First-principles data

Compound & Case & Theory & Average Bader charge on the bonded O neighbours prior to recoil [e] \\
\hline
reconstructed clean m-HfO$_{2}$(001) surface, subsequently with O exchanged for 2 Br (0.9 per nm²) & recoil ejection of HfBr from the surface, outward normal recoil on the HfBr moiety as a whole, bridging ligands shared with neighbours included, surface coordination 5 Hf-O/2 Br-Hf, Hf 1.92 Å down from the highest atom, 1.06 nm² surface cell, 0 K & r²SCAN & -1.27 \\